DFT results

MoPO4F (space group No. 15) by PET-OMat-S (machine-learned potential) (remark: doubtful: it relaxed to a cell whose proportions differ from the given one's by over 8%) -> atomic volume 14 Å^3/atom
ordered Ga2.5Al0.5NAs2 (space group No. 8) by PET-OMat-S (machine-learned potential) -> atomic volume 19 Å^3/atom